Task: estimate the PBEsol on HSE06 geometries result for a pair made of Sc on the Zr site and N on the O site in monoclinic zirconium oxide (charge +1, spin 1/2, on the O site with 3 Zr at a mean 2.09 Å, about C1 symmetry, nucleus: O with 2 Zr at 2.03 to 2.12 Å and 1 Sc at 2.12 Å, 2.65 Å from the atom with the most spin).
Answer: isotropic ¹⁷O hyperfine constant A_iso -3.65 MHz, electron–nuclear dipolar coupling constant T for ¹⁷O (A∥ = A_iso + 2T) -4.50 MHz, ¹⁷O quadrupole coupling constant 0.21 MHz and Voronoi spin population of the atom 0.031 electrons

Q: What does rev-vdW-DF2 give for the band of the O-H stretch of OH bonded to Si (one mode per cell) at the reacting site after the step Ru(chd)(CO)3 → Ru(chd)(CO)2* + CO (chd = 1,3-cyclohexadiene) on α-cristobalite SiO2(101) with a single-silanol density of 4.9 nm⁻² (cell covering 1.6 square nanometres) (remark: not checked against measurements; the product may have lower forms)?
A: The IR intensity per cell with the field normal to the surface is 12 km/mol.

Task: estimate the DD-RSH-CAM result for Ga on Ti's site in cubic SrTiO3 [Pm-3m] (remark: this method missed its lab check).
Answer: highest stable defect charge state 1 e and lowest stable defect charge state -1 e

Q: What does r²SCAN+rVV10 give for the reaction Al-O + H2 → Al-H + H-O of one molecule with one Al-O bond in a-HfAl2O5 (post-reaction structure for one scissile bond (1.66 Å, chosen for a low TS), attacked Al center bound to 4 O, leaving-group O to 2 Al at 139° to the scissile bond) (remark: a learned potential made the glass; other bonds change too; the attacked bond doesn't fully break)?
A: The distance between the attacked Al and the leaving O is 1.78 Å, the internuclear distance r between the target aluminum and the molecule's hydrogen atom that attacks it is 1.88 Å, the distance of the transferred hydrogen from the incoming molecule's attacking hydrogen is 2.29 Å and the separation between the departing oxygen and the hydrogen being transferred is 1.02 Å.

Q: What does RPBE ΔSCF on r²SCAN+rVV10 geometries give for a C atom (bonded to 2 H and 2 C; one of 2 alike) of intact adsorbed (benzene)(1,3-cyclohexadiene)ruthenium on Ru(0001), with a quarter layer of O in hcp hollows (2×2) (coverage 0.99 per nm²) (remark: not checked against measurements; partly dissociated, with a bond stretched by over 18%; at best metastable, as a reacted form is lower)?
A: The core-level C 1s binding-energy shift (relative to C bonded to 2 H and 2 C in gaseous Ru(C6H6)(chd), after adding the adsorbate-free surface's work function) is -0.07 eV.

Q: What does r²SCAN on HSE06 geometries give for a pair made of Zn on the Al site and O on the N site in 2H-aluminium nitride (charge +1, spin 1/2, about Cs symmetry, nucleus: O with 3 Al at 1.88 to 1.91 Å and 1 Zn at 2.15 Å, part of the defect, 3.34 Å from the atom with the most spin)?
A: The ¹⁷O quadrupole coupling constant is 0.77 MHz and the Voronoi spin population of the atom is 0.001 electrons.

Task: estimate the r²SCAN on HSE06 geometries result for a pair made of the H interstitial and Sc on the Hf site in ordered Hf0.5Zr0.5O2 [Pc] (polar orthorhombic phase, Hf and Zr in alternate (001) planes, charge -1, spin 1/2, about C1 symmetry, nucleus: Hf with 7 O at 2.04 to 2.28 Å and 1 H at 2.42 Å, 3.36 Å from the atom with the most spin) (remark: this charge is never the stable one).
Answer: Voronoi spin population of the atom 0.041 electrons

Task: estimate the PBE0-D3(BJ) on r²SCAN+rVV10 geometries result for the reaction Zn-O + CH3OH → Zn-OCH3 + H-O of one molecule with one Zn-O bond in amorphous InGaZnO4 (mean over 3 typical bonds) (remark: the same calculation in r2SCAN+rVV10 missed its lab check on reaction energies; a learned potential made the glass; the search is unsure in glasses with a metal; many such bonds gave no path; at some sites the attacked bond doesn't fully break; at some sites it includes a lasting rearrangement of the glass).
Answer: net reaction energy E_rxn (reference: molecule in vacuum and empty glass matrix, negative values favorable) 2.38 eV